Simulation summary

Calculations on Fe diffusing by the vacancy mechanism in cubic ZrC (Fm-3m, cubic) (substitutional on the Zr site, paired with V_Zr) with DFT-r2SCAN yield an iron Bader net charge in the minimum-energy state of 0.81 e, a magnetic moment of Fe in the lowest-energy state of 2.35 μB, a relaxation volume in the lowest-energy state of 3.4 Å3 and a d_min(Fe-C) in the lowest-energy configuration of 1.80 Å.